GaInSSe (space group P63mc) by vdW-DF (remark: without LO-TO splitting) → highest optical phonon frequency at Γ 279 1/cm
Al2Ga2InSb5 (space group I-4m2) by PET-MAD-S 1.6 (machine-learned potential) (remark: without LO-TO splitting) → highest optical phonon frequency at Γ 327 1/cm
AgHS (space group Aem2), biaxially strained by +1.5% in the (100) plane, cell otherwise fixed by rVV10 (remark: without LO-TO splitting) → highest optical phonon frequency at Γ 2413 1/cm
thortveitite-type Sc2Ge2O7, (100) biaxial strain, ε = -0.75% by PBEsol (remark: without LO-TO splitting) → highest optical phonon frequency at Γ 997 1/cm
K2AuI (space group Fm-3m) by r2SCAN (remark: without LO-TO splitting) → highest optical phonon frequency at Γ 106 1/cm
ScHfMo4 (space group F-43m), at 10 GPa by PET-OMat-S (machine-learned potential) (remark: without LO-TO splitting) → highest optical phonon frequency at Γ 360 1/cm
AgYCaSSe2 (space group Cmcm) by PBEsol (remark: without LO-TO splitting) → highest optical phonon frequency at Γ 255 1/cm
MgZn2WO6 (space group R3) by HSE06 (remark: without LO-TO splitting) → highest optical phonon frequency at Γ 851 1/cm